Computed values

Crystal  Symmetry  Method  Result  experimental value
NaCa2P  P6_3/mmc, #194  r2SCAN+rVV10  mass density 1.89 g/cm3; cohesive energy per atom 2.77 eV/atom  -
SrCrCl4  I4/mcm  r2SCAN+U  mass density 3.01 g/cm3; decomposition energy (negative if stable) 20 meV atom⁻¹  -
NaMnFeH7  Imm2, #44  DFT (PBE)  mass density 2.97 g/cm3; decomposition energy (negative if stable) 164 meV atom⁻¹; cohesive energy per atom 2.47 eV/atom; electronic density of states at the Fermi level N(E_F) 0.01 per eV per atom  -
BaSnS2  P2_1/c, #14  r2SCAN+rVV10  mass density 4.55 g/cm3; decomposition energy (negative if stable) 36 meV atom⁻¹; cohesive energy per atom 4.46 eV/atom  density = 4.6298 g/cm³ (monoclinic, from X-ray cell)
Ca2(O2)3  R-3c, #167  r2SCAN meta-GGA  mass density 2.95 g/cm3; decomposition energy (negative if stable) 155 meV atom⁻¹; cohesive energy per atom 4.12 eV/atom; electronic density of states at the Fermi level N(E_F) 0.29 per eV per atom  -
MnFe7C  I-4m2, #119  r2SCAN meta-GGA  mass density 7.47 g/cm3; decomposition energy (negative if stable) 110 meV atom⁻¹; cohesive energy per atom 4.74 eV/atom; electronic density of states at the Fermi level N(E_F) 0.68 per eV per atom  -
Mg4NiSiH4  P-42m, #111  r2SCAN meta-GGA  mass density 2.37 g/cm3; decomposition energy (negative if stable) 69 meV atom⁻¹; cohesive energy per atom 2.78 eV/atom; electronic density of states at the Fermi level N(E_F) 0.03 per eV per atom  -
Ba2BeH6  C2, #5  r2SCAN meta-GGA  mass density 3.26 g/cm3; cohesive energy per atom 2.94 eV/atom  -